Computed values

crystal & symmetry & theory & result \\
\hline
LaSc3Ni8 intermetallic & P3m1, no. 156 & r2SCAN meta-GGA & minimum Ni–Ni interatomic distance 2.40 Å; Sc–Ni nearest-neighbor distance 2.76 Å; La–Ni nearest-neighbor distance 2.90 Å \\
CeHfTi2O8 & I-4 & r2SCAN meta-GGA & Ti–O nearest-neighbor distance 1.85 Å; Hf–O nearest-neighbor distance 2.16 Å; Ce–O nearest-neighbor distance 2.28 Å \\